Simulation summary

When triclinic ZnHg₄SeTe₄ (P1, no. 1) is calculated with DFT (r2SCAN), the cell volume per atom is 32.7 A^3/atom.